Calculated properties

optB88-vdW//rev-vdW-DF2 predicts that the reaction Ir(Me-amd)(CO)2* → Ir(CH3NC(CH3)NCH2)(CO)2* + H* on Ir(111) precovered with 11.2 Al per nm² (1.61 nm² cell, Me-amd: N,N'-dimethylacetamidinate) (remark: the same calculation in rev-vdW-DF2 missed its lab check on clean surfaces' barriers; the surface itself rearranges; an adsorbed state may be short-lived; the barrier may be far too high, as the path may not begin at the reactant's lowest pose; the search may have missed a lower arrangement of the layer; only an estimate, as no saddle converged) has an ETS − EIS, with the adsorbed reactant as initial state of 1.42 eV.
hybrid DFT (HSE06) gives Si-site Nb (NbSi) in 4H-SiC (space group P6_3mc, #186) (4H polytype, charge -1, spin 1, on the quasi-cubic site of Si, about C3v symmetry, nucleus: Nb with 5 C at 2.08 to 2.78 Å, part of the defect and with the most spin) a ∫(ρ↑ − ρ↓) dV over the atom's Voronoi cell of 1.293 electrons, an integrated s spin density inside the atomic PAW sphere of 0.011 electrons, a PAW-sphere p spin population of the atom of 0.006 electrons and a Nd↑ − Nd↓ in the atom's PAW sphere of 1.177 electrons.
ωB97M-V/SMD//B3LYP-D4 predicts that the aqueous cleavage of the W-O bond of WO2(OH)-OWO2OH (a cluster model of WO3) by HF (2 further explicit waters, etchant at 1 mol/L, a path on which the metal first binds the new group) (remark: this method missed its lab check; a lower path may exist; rough, as its top isn't a saddle; the metal has fewer neighbors than in many solids, so may react far more easily than its film; the metal may hold too few waters; ωB97M-V's barriers on metals are below measured ones; forms with a further bridge, which can be much lower, were left out) has a gas-phase electronic component of the free-energy barrier at 25 °C of 14.1 kJ mol⁻¹, a continuum solvation term of the activation Gibbs energy ΔG‡ at 25 °C of 30.7 kJ mol⁻¹, a ZPE part of the Gibbs barrier (25 °C) of -2.8 kJ mol⁻¹, a thermal enthalpy contribution to ΔG‡ at 25 °C of -2.8 kJ mol⁻¹ and an entropy term (-TΔS) of the free energy barrier at 25 °C of 6.9 kJ mol⁻¹.
PBEsol (partly with r2SCAN force constants) + T-matrix gives an interstitial Fe atom (Fe(i)) in β-Si3N4 (charge q = 0, 2S = 2) (remark: not checked against measurements; leaves out scattering by the defect's spin or reorientation; this method makes the pure crystal's conductivity far too high; rough, as an atom is too loosely held to be harmonic) a lowest frequency of resonant phonon scattering, identified from phase shifts, sharp or broad of 1.4 THz.
TASK on r2SCAN+rVV10 geometries predicts that Sn-doped 2H-MoSe2 (P63/mmc) with 4.17% of Mo sites substituted (6.7×10²⁰ cm⁻³) (bulk layered compound, periodic impurities in the neutral charge state, lattice vectors from r2SCAN+rVV10 before doping, SOC off) (remark: not checked against measurements) has a host-core-aligned shift of the valence band maximum (VBM) with doping of -0.079 eV, a Bloch character retained by the valence band edge of 53 %, a VBM weight on Sn of 4.1 %, a VB edge exchange splitting (minority spin minus majority spin) of 0.135 eV, an EC(doped) − EC(undoped) with the host cores aligned of -0.016 eV and a spectral weight retained by the conduction band edge of 77 %.
hybrid DFT (HSE06) predicts that the B–Na complex (B(Si)–Na(i)) in α-quartz SiO2 (space group P3_221, #154) (charge +1, spin 1/2, about C1 symmetry, nucleus: Na with 6 O at 2.20 to 2.62 Å, part of the defect, 2.26 Å from the atom with the most spin) (remark: not fully relaxed) has a ²³Na NQCC of -4.25 MHz, a η of 0.82, a ∫(ρ↑ − ρ↓) dV over the atom's Voronoi cell of -0.001 electrons, an integrated s spin density inside the atomic PAW sphere of -0.001 electrons and a PAW-sphere p spin population of the atom of -0.001 electrons.
rev-vdW-DF2 predicts that the reaction CH2CCHCHCHCHCC* → CCHCHCHCHCC* + CH2* on Al/Cu-terminated θ-CuAl2(101) (remark: this method missed its lab check; a much lower path may exist) has an ETS − EIS, with the adsorbed reactant as initial state of 1.66 eV.
DFT (r2SCAN) gives Ga-site Pd (PdGa) in β-Ga2O3 (space group C2/m, #12) (defect charge +1, Ga site with CN = 6, host d(Ga–O) = 1.94–2.07 Å) an average Bader charge of 6 O atoms 2.0 Å from the defect center of -1.13 e, an average Bader charge of 4 Ga atoms 3.1 Å from the defect center of 2.00 e, a Ga Bader charge (one atom, 3.3 Å from the defect center) of 1.91 e, an average Bader charge of 3 Ga atoms 3.4 Å from the defect center of 1.91 e and an O Bader charge (one atom, 3.4 Å from the defect center) of -1.29 e.
RPBE//r2SCAN+rVV10 gives the reaction SiH2Cl2(g) + H* → SiHCl2* + H2(g) (exchange with a surface group; the two bonds swap partners) at a surface Sn atom next to Ge on H-covered Ge(001)-2×1 (surface cell area 2.56 nm²) (remark: not checked against measurements; a lower path may exist) an Ea from the adsorbed state of 2.07 eV, a ΔE‡ measured from the infinitely separated reactants of 2.32 eV, a reverse reaction barrier relative to the adsorbed product state of 2.33 eV and an overall kinetic barrier for reaction and desorption (largest cumulative climb between any state and a later one) of 2.32 eV.
DFT (r2SCAN) predicts that extra O atom at an interstitial site near the amorphous ZrO2/amorphous Al2O3 interface (d = 4.4 Å into a-ZrO2 (interface 2), coordination 2 O + 1 Zr for charge +2 and 3 Zr for charge -2) (remark: one site in one model; includes a wider rearrangement of the stack; the defect moves or rebonds away from this site; its depth differs with its charge; the same calculation in HSE06 missed its lab check) has a trap energy ET − EV for the 0/-2 transition, with respect to the a-ZrO2 valence band of 1.03 eV.
RPBE//rev-vdW-DF2 gives CH adsorbed on the Si-precovered (15.4 nm⁻²), Co/Si-terminated (100) surface of CoSi (1.17 nm² surface supercell) (remark: the same calculation in rev-vdW-DF2 missed its lab check on clean surfaces) an E_form using CH4 gas and H2 gas as references of 0.76 eV and an adsorption energy relative to that on the clean surface (positive = destabilized) of -0.95 eV.
r2SCAN-D4/SMD//B3LYP-D4 with no outer waters gives the aqueous conversion of [Ge(H2PO4)(H2O)3]⁺ (seesaw, singlet, ligand bound by 1 phosphoryl O, protonated at phosphoryl O ×2) to [Ge(H3PO4)(OH)(H2O)]⁺ (trigonal pyramidal, singlet, ligand bound by 1 phosphoryl O, protonated at phosphoryl O ×3) (balanced by liquid water; ligand, in any protonation state: phosphate) (remark: not checked against measurements) a standard Gibbs energy change at 25 °C of -5.9 kJ mol⁻¹.